DFT results

compound & system & method & remark & activation barrier for hopping [eV] \\
\hline
diamond (C) & migration of the fluorine interstitial, path: the lowest for long-range travel, charge +1 & hybrid DFT (HSE06) & a change of spin could lower the barrier & 3.78 \\